{"formula": "Fe4PtPd", "sg": "F-43m, No. 216", "case": "Mn_{Fe} defect, on 1 of 16 sublattice sites", "xc": "PBEsol+DMFT", "highest long-lived on-site d-electron moment in the paramagnetic (PM) phase [μ_B]": 2.629, "max. instantaneous d moment [μ_B]": 3.066}